We ran r²SCAN on the (11-20) surface of Ca2Au2AsSb (P3m1) (9.0 Å film) and found that its calculated band gap is 1.31 eV.